crystal	space group	case	theory	remark	bulk modulus [GPa]
TaNiCo8Nb2	P3m1, no. 156	-	SevenNet-0 (machine-learned potential)	-	217
Hf4MgN5	Immm, no. 71	-	DFT-PBEsol	-	255
Ni4CoHf	F-43m, no. 216	-	PET-OMat-S (machine-learned potential)	-	184
PdSrAs	P-6m2, no. 187	constrained to the BaPdAs lattice	DFT-PBEsol	-	50
Zr3O	P6322	-	DFT-r2SCAN	-	141
WMnBaO6	P312, no. 149	-	DFT-PBEsol	-	102
HfGe	Pnma	on the lattice of HfSi	PET-OMat-S (machine-learned potential)	-	167
CuCaAlSe3	Cm	-	SevenNet-l3i5 (machine-learned potential)	-	50
KLuTe4	P4/nbm	-	DFT-r2SCAN	-	30
IrMgCsCl6	P312, no. 149	-	DFT-PBEsol	-	20
InTa2	I4/mmm, no. 139	-	PET-OMat-S (machine-learned potential)	-	146
CuSrGe3	I4mm, no. 107	constrained to the SrPdGe3 lattice	DFT-HSE06	-	60
Al2Ba2O5	P4/mmm, no. 123	-	DFT-HSE06	-	142
SnBePAs	I2_12_12_1, no. 24	-	PET-OMat-S (machine-learned potential)	-	65
SnSr3S4	Pm-3m, no. 221	-	PET-MAD-S 1.6 (machine-learned potential)	-	53
PbAg4GeSe2Te4	Cm, no. 8	-	PET-MAD-S 1.6 (machine-learned potential)	-	36
LiNbIrTl	F-43m	-	WC	-	163
In3Cu4Au	P3m1, no. 156	-	PET-OMat-S (machine-learned potential)	-	77
AlCu6Co	P4/mmm, no. 123	-	EAM (force field)	-	94
TaCo	P4/mmm	-	HSE12s	doubtful: a missing or small moment may come from starting with too little spin, or none	222
SnAg2SbS4	P2/m, no. 10	-	PET-OMat-S (machine-learned potential)	-	65
PbZn2AuBa	I4mm, no. 107	constrained to the BaAuZn2Ge lattice	MACE-MPA-0 (machine-learned potential)	-	91
NiRu3	P4/mmm, no. 123	-	DFT-PBEsol	-	308
MoPt3	Pmmn	-	DFT-PBEsol	-	302
MnIrCoPb	F-43m	-	DFT-PBEsol	-	185
VPbO3	P2_1/m, no. 11	-	MACE-MPA-0 (machine-learned potential)	doubtful: it relaxed to a cell whose proportions differ from the given one's by over 8%	37
AlSc3	Pm-3m, no. 221	constrained to the Sc3Sn lattice	DFT-r2SCAN	-	53
Co5Ge	Cmmm, no. 65	-	MACE-MPA-0 (machine-learned potential)	-	184
ScLuSi2	Amm2, no. 38	-	DFT-r2SCAN	-	104
Hf2ZnAl	Pmmm	-	MACE-MPA-0 (machine-learned potential)	-	106
HgZn2S2Te	Imm2, no. 44	-	MACE-MPA-0 (machine-learned potential)	-	49
Pd7Ti	Fm-3m, no. 225	at a pressure of 3 GPa	GFN1-xTB (tight binding)	-	160